Computed values

ScZrRh2 [Fm-3m], (110) surface, 11.4 Å film / rev-vdW-DF2 / work function φ: 4.20 eV
scheelite-type ScVO4 [I41/a, tetragonal], Pb substitutional on vanadium, 1/4 substitution / r2SCAN / lattice constant a: 4.968 Å / c lattice constant: 10.63 Å / ⟨d⟩ from the doped site to its 4 NNs: 2.057 Å / relative variation of the volume per atom: 4.939 %
MgLaZn2In [I-4m2, tetragonal], neutral Mg antisite on the Zn site, 25-atom host supercell, chemical potentials taken from the elemental phases / HSE06 (remark: doubtful: it includes the strain energy of another functional's geometry) / formation energy: 0.72 eV
Pd2Sn4Sb [R-3m], neutral Sb-on-Pd antisite, 28-atom cell / r2SCAN / avg. 1NN radial relaxation around the defect (+ outward, − inward): 0.211 Å / largest displacement of a host atom: 0.386 Å
Zr4NbCN4 [Cm, monoclinic], neutral interstitial C, 30-atom host supercell, chemical potentials taken from the elemental phases / PBEsol / formation energy: 4.33 eV
Ta5Pt3 [Cmmm, orthorhombic] / HSE06 (remark: doubtful: it includes the strain energy of another functional's geometry) / heat of formation: -0.54 eV per atom
Y3NiIn2Ga3(10-10) surface [P-62m, hexagonal], 6.1 Å thick / HSE06 / work function φ: 3.55 eV
LaSbP2 [Cm, monoclinic] / r2SCAN / lattice constant a: 11.37 Å / cell length b: 3.999 Å / c lattice constant: 4.359 Å